{"formula": "trigonal Pd6Sr2Ge", "sg": "P-3m1", "xc": "r²SCAN", "ε2^inter(0.5 eV)": 31, "ε2^inter(0.75 eV)": 32, "ε2^inter(1 eV)": 33, "ε2^inter(1.25 eV)": 19, "ε2^inter(1.5 eV)": 17, "ε2^inter(2 eV)": 16}
{"formula": "monoclinic Pd8Fe2Sc", "sg": "C2/m", "xc": "r²SCAN", "scandium site moment [Bohr magnetons]": -0.08, "iron site moment [Bohr magnetons]": 3.47}
{"formula": "rhombohedral CrRb3Br6", "sg": "R-3c", "xc": "r2SCAN+U+rVV10", "band gap pressure coefficient [meV/GPa]": -6.8, "calculated band-gap deformation potential dE_g/d ln V [eV]": 0.07, "calculated aV (lowest direct gap) [eV]": -0.01, "logarithmic derivative of the magnetic moment with respect to volume": 0.06, "hydrostatic bulk modulus [GPa]": 10.2}
{"formula": "rhombohedral YbFrSe2", "sg": "R-3m", "xc": "r2SCAN+rVV10", "Yb–Se nearest-neighbor distance [Å]": 2.86, "Fr–Se nearest-neighbor distance [Å]": 3.63}
{"formula": "orthorhombic Ga4Cu4Sc3", "sg": "Immm", "xc": "r²SCAN", "Cu–Ga nearest-neighbor distance [Å]": 2.43, "Sc–Ga nearest-neighbor distance [Å]": 2.87}
{"formula": "triclinic Zn6VO16P3", "sg": "P1", "xc": "r²SCAN", "avg. Bader vol. (Zn) [Å3]": 10.8, "avg. Bader vol. (V) [Å3]": 7.5, "avg. Bader vol. (P) [Å3]": 2.8, "avg. Bader vol. (O) [Å3]": 16.0}
{"formula": "cubic AlZrFe2", "sg": "Fm-3m", "xc": "r²SCAN", "bare Drude plasma energy [eV]": 2.99, "lowest bulk plasmon energy [eV]": 16.72, "solar absorptance of an opaque sample [%]": 45, "T_lum (film thickness 10 nm) [%]": 29, "average interband ε₂ between 800 and 2500 nm": 37}
{"formula": "monoclinic ThNa2K2Se4", "sg": "C2/m", "xc": "r2SCAN+rVV10", "3p orbital population per K atom (occupied states)": 6.0, "occupied K 3p band centre relative to the VBM [eV]": -13.09, "6d orbital population per Th atom (occupied states)": 2.2, "5f orbital population per Th atom (occupied states)": 0.6, "occupied Th 5f band centre relative to the VBM [eV]": -0.70, "4p orbital population per Se atom (occupied states)": 5.0}
{"formula": "tetragonal Rh5HfSc2B2", "sg": "P4/mbm", "xc": "r²SCAN", "Rh–B nearest-neighbor distance [Å]": 2.21, "Hf–Rh nearest-neighbor distance [Å]": 2.71, "Sc–B nearest-neighbor distance [Å]": 2.73}
{"formula": "tetragonal Ir2MoNb", "sg": "P4/mmm", "xc": "r²SCAN", "Mo–Ir nearest-neighbor distance [Å]": 2.78, "Nb–Ir nearest-neighbor distance [Å]": 2.78}
{"formula": "hexagonal Zn6Y2Ge3", "sg": "P-62m", "xc": "r²SCAN", "elastic modulus c11 [GPa]": 165, "elastic modulus c12 [GPa]": 56.2, "elastic modulus c13 [GPa]": 48.5, "elastic modulus c33 [GPa]": 164, "elastic modulus c44 [GPa]": 55.1}
{"formula": "orthorhombic TmO2H2Cl", "sg": "Pnma", "xc": "r2SCAN+rVV10", "effective hole mass along the crystallographic c axis [m_0]": 0.76, "a-axis hole effective mass [m_0]": 3.3, "effective hole mass parallel to b [m_0]": 4.2}